Calculated properties

compound, space group, system, functional, remark, result
Si36F8O68 model of FSG (SiOF) containing 7 atom % F, -, "reaction Si-F + H2S → Si-SH + HF of one molecule with one Si-F bond, for one representative 1.58 Å bond, attacked Si with Si–F 1.58 Å and Si–O 1.60, 1.62 and 1.62 Å, leaving F bonded to 1 Si", PBE0-D3(BJ) on r2SCAN+rVV10 geometries, the glass is a bond-switching model, "computed electronic gap of the cell at k = 0 before the gas molecule enters 8.41 eV; computed supercell band gap at Γ with the unreacted molecule nearby 6.13 eV; computed gamma-point energy gap of the simulation cell at the TS geometry 7.78 eV; computed band gap Eg of the simulation cell (Γ point, product) 6.67 eV"
"Si3N4 (amorphous, with F and NH, rearranged)", -, "one impact of a neutral 25 eV He atom, incident along the surface normal, aim point 0.1 Å from the topmost Si, trajectory 0.69 Å from F (0.6 Å above the top) and 0.10 Å from Si (0.8 Å below the top), T = 0 K", r2SCAN molecular dynamics, "one trajectory, not a mean; a learned potential made the glass", "max. He depth relative to the highest host atom (positive below, negative above) 0.14 Å; closest approach d_min of the incident particle to any F atom 1.00 Å; closest approach d_min of the incident particle to any H atom 2.61 Å; closest approach d_min of the incident particle to any N atom 1.39 Å; closest approach d_min of the incident particle to any Si atom 1.44 Å; energy of the most energetic Si recoil in the target 0.98 eV"
inward transport of B at the Al-terminated γ-TiAl(110) surface, -, "indices of the four-atom cell, 1.5 B atoms/nm², from its most stable site on the surface to that up to 2.15 Å deep", BEEF-vdW on rescaled rev-vdW-DF2 geometries, not checked against measurements, overall classical barrier height (ZPE excluded) 1.10 eV
a-Al2O3/a-In3GaZn2O8 stack, -, "O atom (bonded to 1 Ga at 1.83 Å, 1 Zn at 1.84 Å and 1 In at 2.16 Å; 3.7 Å from the defect's centre; 1.8 Å into the amorphous In3GaZn2O8 from the interface) at an In vacancy with added H (charge 0; 1.7 Å into the amorphous In3GaZn2O8 from the interface) in a stack", HSE06, one small model of the interface, O IAO charge (ground state) -0.99 e
gas-phase ion-pair formation e⁻ + SiF(OMe)3 → Si(OMe)3⁺ + F⁻ + e⁻, -, -, CCSD(T)//ωB97X-D3(BJ), not checked against measurements, reaction threshold energy from thermochemistry at 0 K 9.80 eV
amorphous Al2O3 with 7.2 OH per nm², -, "F atom (in a molecule with no bond to the surface; bonded to S; F-S 1.55 Å; one of 2 alike) of intact adsorbed SF4, coverage 0.90 per nm²", HSE06 ΔSCF on r2SCAN+rVV10 geometries, "not checked against measurements; one small patch, and a learned potential made the glass; the surface is metastable, as it has a lower form; partly dissociated, with a bond stretched by over 18%; at best metastable, as a reacted form is lower; less sure, as electrons probably drifted into a level that the hole pulls down", "F 1s core-level shift vs. gas-phase SF4 (F bonded to S, F–S bond length 1.56 Å) -0.29 eV"
amorphous InGaZnO4 of low density (5.53 g/cm³), -, "O atom (of a hydroxyl; neighbours Ga at 2.01 Å (which has 5 O), Zn at 2.02 Å (5 O), Ga at 2.21 Å (5 O); H at 0.976 Å; 0.98 Å from the defect) at two interstitial H from a split H2 (charge 0; as one H on metal and a hydroxyl; the metals nearest to either H are Zn at 1.6 Å, Ga at 2.4 Å, Zn at 2.5 Å, Ga at 2.6 Å and Zn at 2.7 Å)", r²SCAN, such values missed their lab check; a learned potential made the glass, C_Q (e²qQ/h) of ¹⁷O -5.23 MHz; electric field gradient asymmetry parameter 0.58
"SiO2 (amorphous, Si:OH = 6:1, model formula Si36O75H6)", -, "reaction Si-O + HBr → Si-Br + H-O of one molecule with one Si-O bond, one representative site, d(Si–O) = 1.59 Å, ∠Si–O–Si = 172°, attacked Si bound to 4 O, leaving O to 2 Si", PBE0-D3(BJ) on r2SCAN+rVV10 geometries, the glass is a bond-switching model, computed electronic gap of the cell at k = 0 before the gas molecule enters 8.26 eV; computed supercell band gap at Γ with the unreacted molecule nearby 7.19 eV
HfZrO4, Pc, "Ta on Hf's site next to a vacancy of O, polar orthorhombic phase, Hf and Zr in alternate (001) planes, charge +3, on the O site with 2 Hf at 2.13 to 2.25 Å and 2 Zr at 2.13 to 2.26 Å", r²SCAN, "such values missed their lab check, which had only other elements", "initial-state Zr 3d BE shift vs. pristine bulk (one atom, 2.9 Å from defect center) 0.33 eV; initial-state Hf 4f BE shift vs. pristine bulk (one atom, 3.1 Å from defect center) 0.47 eV; initial-state Zr 3d BE shift vs. pristine bulk (one atom, 3.1 Å from defect center) 0.44 eV"
amorphous In-Ga oxide (In:Ga = 1:5), -, "O atom (bonded to 3 Ga; 3.52 Å from the defect) at an O vacancy holding two H (charge +2; as one H on metal and a hydroxyl; the missing O was bonded to 3 Ga; nearest metals Ga at 1.9 Å, Ga at 1.9 Å, Ga at 3.1 Å, Ga at 3.8 Å and Ga at 3.9 Å)", r²SCAN, "not checked against measurements; a learned potential made the glass; without the cell's charged background, about 0.2 eV higher per unit of positive charge; with the core hole its sign may differ", initial-state O 1s core-level shift (CLS) from the mean O binding energy in the defect-free film 0.26 eV; defect-induced initial-state shift in the O 1s binding energy of the same atom 0.16 eV
one Ni atom inserted into a silicon-rich a-SiN:H network containing 13% hydrogen, -, "q = +2, average of the lowest-energy sites of the cells", r²SCAN, the glass is a bond-switching model, total magnetic moment 0.0 Bohr magnetons
zinc-blende ZnSe, F-43m, "interstitial H, net spin 1 μB at charge 0 and 0 μB at charge -1", DD-r2SCAN, one charge is never the lowest (negative U); one vibration describes it poorly; such values missed their lab check, "Huang–Rhys factor in charge state 0, starting from the geometry of charge state -1 64; effective vibrational quantum ħΩ at charge 0 along the generalized coordinate Q between charge states 0 and -1 13 meV; Huang–Rhys factor in charge state -1, starting from the geometry of charge state 0 56; effective vibrational quantum ħΩ at charge -1 along the generalized coordinate Q between charge states 0 and -1 19 meV; emission FWHM at 0 K for electron capture in charge state 0 0.19 eV; photoluminescence linewidth at 0 K for recombination of a valence-band hole with the defect in charge state -1 0.19 eV"